transition-state theory on r2SCAN+rVV10 (no better than guessing on published processes) run on bare TiN(100) surface versus an amorphous SiO2 surface with 4.1 OH per nm², initial uptake of bis(tert-butylimido)bis(dimethylamido)molybdenum after the inhibitor 3-hexyne (100 Pa; a full layer wherever it stays), precursor partial pressure 10 Pa (remark: this method missed its lab check on sticking probabilities; first steps on ideal surfaces, not a film's selectivity; one patch of a glass that a learned potential made; the slab has a lower form; this approach missed its lab check on selectivity; uptake on SiO2 may be too high; uptake on TiN(100) is rough) finished: log10 of the uptake rate on TiN(100) over that on SiO2 at 150 °C = -28.6